Simulation summary

bilayer of PtSSe (S-Pt-Se from the bottom) with its upper layer shifted 5/12 of the cell's long diagonal from AbC CbA stacking, sites lettered from the bottom, anions in capitals, AbC AcB is at 1/3
functional: r2SCAN+rVV10
remark: not checked against measurements
stacking energy with respect to AbC AcB: 12.09 meV per unit cell
interlayer separation measured between the facing planes of atoms: 3.036 Å
out-of-plane potential difference (top minus bottom, in vacuum): 1320.0 mV

vertically stacked bilayer of SnSSe over ZrSe2 (SnSSe ordered Se-Sn-S from below) in AbC CbA stacking, sites lettered from the bottom, anions in capitals, strained to a common lattice
functional: rev-vdW-DF2
remark: not checked against measurements; sensitive to the choice of valence shells
stacking energy with respect to AbC AcB: 83.08 meV per unit cell
interlayer separation measured between the facing planes of atoms: 3.622 Å